{"formula": "tetragonal YScIn", "sg": "P4/nmm, #129", "xc": "PET-OMAD-S (machine-learned potential)", "single-crystal elastic constant C44 [GPa]": 21.24, "Poisson's ratio from the Hill-averaged bulk and shear moduli": 0.315}
{"formula": "rhombohedral LaFeCo2", "sg": "R-3m, #166", "xc": "SevenNet-0 (machine-learned potential)", "single-crystal elastic constant C44 [GPa]": 10.53, "Poisson's ratio from the Hill-averaged bulk and shear moduli": 0.348, "polycrystalline P-wave velocity [km s⁻¹]": 3.788, "shear sound speed (polycrystalline) [km s⁻¹]": 1.828, "elastic Debye temperature θD [K]": 234.8}
{"formula": "rhombohedral La2RuCu3", "sg": "R-3m, #166", "xc": "SevenNet-0 (machine-learned potential)", "single-crystal elastic constant C44 [GPa]": 22.56, "Poisson's ratio from the Hill-averaged bulk and shear moduli": 0.416, "polycrystalline P-wave velocity [km s⁻¹]": 3.745, "shear sound speed (polycrystalline) [km s⁻¹]": 1.418, "elastic Debye temperature θD [K]": 181.4}
{"formula": "tetragonal CdAl2O4", "sg": "P-42m, #111", "xc": "SevenNet-l3i5 (machine-learned potential)", "single-crystal elastic constant C44 [GPa]": 34.80, "Poisson's ratio from the Hill-averaged bulk and shear moduli": 0.325}